At the rVV10 level, C₄H₉NO₄Se in No. 7 (-0.8% biaxial strain in the (001) plane) shows a directional harmonic mean hole mass ⟨1/mh*⟩⁻¹ of 2.173 m0, an energy relative to the unstrained structure of 0.089 meV atom⁻¹ and an average of the two in-plane principal stresses (tension taken as positive) of -0.166 GPa.
According to r²SCAN+D3(BJ), carbon dioxide in No. 136 (remark: doubtful) has a directional harmonic mean hole mass ⟨1/mh*⟩⁻¹ of 3.042 m0.
According to r2SCAN, CdCu₂I₄ in No. 121 has a directional harmonic mean hole mass ⟨1/mh*⟩⁻¹ of 0.706 m0, a VRH shear modulus G of 9.79 GPa, a polycrystalline Young's modulus (Hill) of 25.45 GPa, a C11 of 30.63 GPa and a C12 of 19.54 GPa.
At the rVV10 level, C₄H₅BrIN₃ in No. 2 (remark: doubtful) shows a directional harmonic mean hole mass ⟨1/mh*⟩⁻¹ of 5.288 m0.